DFT results

| Crystal | Space group | Case | Functional | Remark | Result | measured |
|---|---|---|---|---|---|---|
| Ba2ZnTeO6 | Fm-3m | +2% biaxial strain in the (001) plane | DFT-PBEsol | - | D_calc 6.818 g/cm^3; average nearest-neighbour interatomic distance 2.147 Å; shortest bond length from O to its first coordination sphere 1.955 Å; longest O–neighbour distance in the first coordination sphere 2.198 Å; out-of-plane strain normal to (001) -2.232 % | - |
| Li4NbCu3O8 | C2/m | +4.5% biaxial strain in the (001) plane | DFT-PBEsol | - | V/N 10 A^3/atom | - |
| lanthanum orthoferrite | R3m, #160 | - | DFT-r2SCAN | - | largest single-site spin moment (m_max) 3.917 μ_B | LaFeO3 (Pnma): ordered moment 4.6 μB (for Fe) |
| TaTi₂SnSe₈ | P2/m, #10 | at 1 GPa | r2SCAN+D3(BJ) | - | V/N 23 A^3/atom | - |
| TaZn₃ | Pm3̄m, #221 | - | DFT-r2SCAN | - | average DOS within approximately ±0.2 eV of the Fermi level 0.299 states/eV per atom; mean Fermi velocity ⟨v_F⟩ 6.158 10⁵ m/s | - |
| ZrSiC₂ | P3m1, #156 | - | DFT-PBE | - | V/N 13 A^3/atom | - |
| Li₂In₃Sn₂Pb | Pmmm, #47 | -0.75% (001) biaxial strain | DFT-PBE | - | calculated band-gap energy 0.0 eV | - |
| w-boron nitride | P6₃mc, #186 | +3% (0001) biaxial strain | DFT-PBE | - | lowest q = 0 optical phonon frequency ν_opt (minus sign if imaginary) 469.5 1/cm; orientationally averaged electronic relative permittivity ε_r,∞ 4.609 | unstrained BN (cubic, F-43m): electronic permittivity 4.5 (300 K) |
| WMoO₆ | - | isolated sheet | MS2 | doubtful | EA 7.9 eV | - |
| Ru₆BSi₂ | P6̄2m, #189 | keeping the Ni₆BSi₂ lattice | DFT-PBE | - | average nearest-neighbour interatomic distance 2.223 Å; avg. 1NN shell distance (Ru site) 2.485 Å | - |
| Cd₂Zn₃S₄Se | R3m, #160 | at 1.5 GPa | Stillinger-Weber (force field) | - | V/N 22 A^3/atom | - |
| InAl₂Sb₃ | I4̄m2, #119 | - | PET-OMAD-S (machine-learned potential) | - | V/N 31 A^3/atom | - |
| cubic double perovskite ScPb₂SbO₆ | - | - | SevenNet-0 (machine-learned potential) | - | bulk modulus B_0 146 GPa | - |
| CsAsBr₄ | Cmmm, #65 | - | DFT-PBEsol | without LO-TO splitting | highest optical phonon frequency at Γ 202 1/cm | - |
| W₃H₈ | Cmmm, #65 | - | DFT-PBE | - | average DOS within approximately ±0.4 eV of the Fermi level 0.359 states/eV per atom | - |
| NbMoS4 | R3m | - | GFN1-xTB (tight binding) | - | average DOS within approximately ±0.2 eV of the Fermi level 0.747 states/eV per atom; Voigt–Reuss–Hill shear modulus 19.64 GPa; Hill-averaged Young's modulus 52.43 GPa; C11 132.2 GPa; C12 41.28 GPa; C13 12.92 GPa | - |